## the reaction CHNH2* → NH2* + CH* on Ru(10-11)
r²SCAN+rVV10//rev-vdW-DF2 results
remark: not checked against measurements
ΔEr (each adsorbed species calculated separately): -1.41 eV

## SiGe cluster model GeH2(SiH3)-H undergoing Ge-H oxidation by H2O2 in water, one-step oxidation, [etchant] = 1 M, 3 extra explicit H2O
LC-ωPBE-D3(BJ)/SMD//B3LYP-D4 results
remark: this method missed its lab check; the change with temperature is unreliable; B3LYP-D4 and ωB97M-V disagree, so the saddle may be misplaced; ωB97M-V's barriers for Ge and SiGe are far above those from measured etch rates
per-bond log10 TST rate (rate in s⁻¹) for 1 M etchant at T = 80 °C: -16.8

## Ir(111), with a quarter layer of O in fcc hollows (2×2), Si atom (in HISi; bonded to H and I, and to O and Ir of the surface) of reacted SiH2I2 (split into HISi (on Ir and O), OH (with O from the slab, with no bond to the surface) and I (on Ir)), coverage 0.98 per nm²
RPBE ΔSCF on r²SCAN+rVV10 geometries results
remark: not checked against measurements; other products may be lower
Si 2p3/2 core-level shift (CLS) referenced to Si with 2 H and 2 I neighbors in the free SiH2I2 molecule, with the adsorbate-free substrate's work function added: -2.01 eV

## β-trisilicon tetranitride in P63/m, interstitial H atom adjacent to a vacant N site, charge -3, spin 1/2, on the N site with 3 Si at a mean 1.74 Å, about Cs symmetry, nucleus: Si with 4 N at 1.71 to 1.75 Å, 5.01 Å from the atom with the most spin, mean of 2 alike
HSE06 results
remark: the isotropic part lacks core polarization
²⁹Si isotropic hf coupling (Axx + Ayy + Azz)/3: -61.0 MHz
²⁹Si anisotropic hyperfine parameter b (with A∥ = a + 2b): -2.56 MHz